DFT results

r2SCAN run on CdHgSSe [R3m] finished: lattice parameter a = 4.273 angstrom, unit-cell parameter c = 20.88 angstrom, crystal density = 6.398 g cm⁻³, nearest-neighbor distance averaged over all atoms = 2.582 angstrom, closest atom–atom distance = 2.548 angstrom
PBEsol run on PdNiSi [Amm2] finished: lattice parameter a = 3.191 angstrom, lattice parameter b = 11.21 angstrom, unit-cell parameter c = 6.300 angstrom, crystal density = 8.543 g cm⁻³, nearest-neighbor distance averaged over all atoms = 2.339 angstrom, closest atom–atom distance = 2.232 angstrom
PBE run on rutile (TiO2), N-on-O substitution (N_O), on 1 of 16 sublattice sites finished: lattice parameter a = 4.654 angstrom, unit-cell parameter c = 2.978 angstrom, avg. dopant–NN distance (3 neighbors) = 2.011 angstrom, atomic volume change ΔΩ/Ω0 = 0.689 %
PBE run on GaAl3N4 [Pmc2_1], Sc-on-Al substitution (Sc_Al) (site 1 of 3), on 1 of 12 sublattice sites finished: lattice parameter a = 3.177 angstrom, lattice parameter b = 11.01 angstrom, unit-cell parameter c = 5.098 angstrom, avg. dopant–NN distance (4 neighbors) = 2.060 angstrom, atomic volume change ΔΩ/Ω0 = 2.137 %
PBEsol run on LiInO2 [R-3m] finished: lattice parameter a = 3.175 angstrom, unit-cell parameter c = 14.95 angstrom
PBE run on HfSnO4 [Cmmm] finished: lattice parameter a = 6.853 angstrom, lattice parameter b = 6.903 angstrom, unit-cell parameter c = 3.226 angstrom, crystal density = 7.861 g cm⁻³, nearest-neighbor distance averaged over all atoms = 2.093 angstrom, closest atom–atom distance = 2.090 angstrom
r2SCAN run on BeZrB [P-6m2], Ti-on-Zr substitution (Ti_Zr), on 1 of 8 sublattice sites finished: lattice parameter a = 3.396 angstrom, unit-cell parameter c = 3.463 angstrom, avg. dopant–NN distance (12 neighbors) = 2.583 angstrom, atomic volume change ΔΩ/Ω0 = -1.937 %
PBE run on Ti [Fm-3m], Sn substituting for Ti, 1 in 27 finished: lattice parameter a = 4.120 angstrom, avg. dopant–NN distance (12 neighbors) = 2.962 angstrom, atomic volume change ΔΩ/Ω0 = 1.105 %
PBE run on GeSi5 [P2/m], Al substituting for Ge, 1 in 4 finished: lattice parameter a = 6.775 angstrom, lattice parameter b = 3.892 angstrom, unit-cell parameter c = 9.617 angstrom, avg. dopant–NN distance (4 neighbors) = 2.444 angstrom, atomic volume change ΔΩ/Ω0 = 0.549 %
PBEsol run on MgMnMo2N4 [P-3m1] finished: lattice parameter a = 2.856 angstrom, unit-cell parameter c = 10.60 angstrom
PBE run on GaAlNP [Pmm2], Si-on-P substitution (Si_P), on 1 of 8 sublattice sites finished: lattice parameter a = 3.431 angstrom, lattice parameter b = 3.597 angstrom, unit-cell parameter c = 5.060 angstrom, avg. dopant–NN distance (4 neighbors) = 2.376 angstrom, atomic volume change ΔΩ/Ω0 = 0.668 %
r2SCAN run on HfTiGeSi3 [C2] finished: lattice parameter a = 4.966 angstrom, lattice parameter b = 8.533 angstrom, unit-cell parameter c = 5.033 angstrom, crystal density = 6.852 g cm⁻³, nearest-neighbor distance averaged over all atoms = 2.601 angstrom, average distance between Hf and its 10 nearest neighbours = 2.770 angstrom
PBE run on wurtzite CuCl finished: lattice parameter a = 3.818 angstrom, unit-cell parameter c = 6.325 angstrom, crystal density = 4.117 g cm⁻³, nearest-neighbor distance averaged over all atoms = 2.332 angstrom, average distance between Cl and its 4 nearest neighbours = 2.350 angstrom; vs expt.: a = 3.91, c = 6.42 Å (high-temperature form, above 412 C); CuCl (nantokite, F-43m): density 4.136 g/cm³ (298 K)
PBEsol run on Rh3Te2 [Cmcm], Br-on-Te substitution (Br_Te) (7-fold site), doped with 8.33% bromine finished: lattice parameter a = 3.697 angstrom, lattice parameter b = 12.33 angstrom, unit-cell parameter c = 7.714 angstrom, avg. dopant–NN distance (7 neighbors) = 2.665 angstrom, atomic volume change ΔΩ/Ω0 = -0.237 %
PBE run on type-VIII clathrate Si finished: lattice parameter a = 10.12 angstrom
PBEsol run on TaNbN2 [Pmm2] finished: lattice parameter a = 2.863 angstrom, lattice parameter b = 2.930 angstrom, unit-cell parameter c = 5.072 angstrom